Calculated properties

Compound & Space group & Case & measured & Theory & Remark & Bulk modulus [GPa] \\
\hline
CoRhMo$_2$ & I4/mmm & - & - & PET-OMat-S (machine-learned potential) & - & 243 \\
Pt$_3$Rb$_2$Se$_2$S$_2$ & Cmmm & m/n superlattice, m = 2, n = 2 & - & PET-OMat-S (machine-learned potential) & - & 20 \\
LaPdGaN & P4/nmm & - & - & PET-OMat-S (machine-learned potential) & - & 106 \\
AuIn2Sn2Sb & P2/m & 1 + 1 superlattice & - & PET-OMat-S (machine-learned potential) & - & 42 \\
Au4TiCu & C2/m & 2 + 2 superlattice & - & SevenNet-l3i5 (machine-learned potential) & - & 134 \\
W$_3$Mo$_3$Ta$_2$ & Pmmm & m/n superlattice, m = 1, n = 1 & - & EAM (force field) & - & 262 \\
AgAl & P$\bar{3}$m1 & m/n superlattice, m = 2, n = 2 & - & EAM (force field) & doubtful: it relaxed to a cell whose proportions differ from the given one's by over 8% & 93 \\
Fe$_3$TiHfAs$_2$ & R3m & m/n superlattice, m = 1, n = 1 & - & MACE-MPA-0+D3(BJ) (machine-learned potential) & - & 228 \\
YGaSiGe & P4/mmm & 1 + 1 superlattice & - & GGA-PBEsol & - & 84 \\
NiZnGa & P42/mmc & - & - & PET-OMat-S (machine-learned potential) & - & 105 \\
Zn$_2$NiCuGe & P2/m & m/n superlattice, m = 1, n = 1 & - & GGA-PBEsol & - & 127 \\
AlCo$_4$Mn$_2$Ge & P4/mmm & m/n superlattice, m = 1, n = 1 & - & PET-OMat-S (machine-learned potential) & - & 218 \\
PbSnCa$_2$AsP & Pm & m/n superlattice, m = 2, n = 2 & - & r²SCAN & - & 46 \\
α-ThSi2-type calcium disilicide & - & - & - & r²SCAN & - & 66 \\
AgNiCu$_2$Co$_2$ & Amm2 & m/n superlattice, m = 1, n = 1 & - & EAM (force field) & - & 127 \\
Ga$_4$YNdSb$_2$ & P4/mmm & m/n superlattice, m = 1, n = 1 & - & SevenNet-l3i5 (machine-learned potential) & - & 55 \\
Ni2BC & C2/m & 2 + 2 superlattice & - & PET-OMat-S (machine-learned potential) & - & 216 \\
BiYO$_3$ & P3m1 & m/n superlattice, m = 1, n = 1 & - & HSE & - & 122 \\
BaSrFe$_2$Co$_2$P$_4$ & #21 & (1,1) superlattice & - & GGA-PBEsol & - & 103 \\
CeSnO4 & R-3m & 1 + 1 superlattice & - & HSE & - & 216 \\
HgAgHf$_4$N$_2$ & P$\bar{6}$m2 & m/n superlattice, m = 1, n = 1 & - & GGA-PBEsol & - & 162 \\
Cd$_2$SeS & P3m1 & m/n superlattice, m = 1, n = 1 & - & PET-OMAD-S (machine-learned potential) & - & 55 \\
Pd$_3$Pt$_2$Co$_2$Fe & I4mm & m/n superlattice, m = 1, n = 1 & - & MACE-MPA-0 (machine-learned potential) & - & 200 \\
In$_4$RhPt & Pmmn & m/n superlattice, m = 2, n = 2 & - & MACE-MPA-0 (machine-learned potential) & - & 79 \\
La$_2$SeSF$_2$ & P4mm & m/n superlattice, m = 1, n = 1 & - & SevenNet-l3i5 (machine-learned potential) & - & 91 \\
L10 titanium monoaluminide & - & - & TiAl (γ, P4/mmm): bulk modulus 110 GPa (298 K) & PET-OMat-S (machine-learned potential) & - & 110 \\
GaCo$_2$Sr & Pmmn & - & - & MACE-MPA-0 (machine-learned potential) & - & 48 \\
NiCo$_3$ & C2/m & - & - & EAM (force field) & - & 177 \\
Cu$_2$As$_2$SeS & P2$_1$/c & m/n superlattice, m = 2, n = 2 & - & MACE-MPA-0 (machine-learned potential) & - & 55 \\
TiGaRuIr & P3m1 & 3 + 3 superlattice & - & SevenNet-l3i5 (machine-learned potential) & - & 234 \\
Al$_2$SbAs & P$\bar{3}$m1 & m/n superlattice, m = 2, n = 2 & - & PET-OMAD-S (machine-learned potential) & - & 71 \\
HgBeGe$_2$As$_4$ & I$\bar{4}$ & - & - & MACE-MPA-0 (machine-learned potential) & - & 62 \\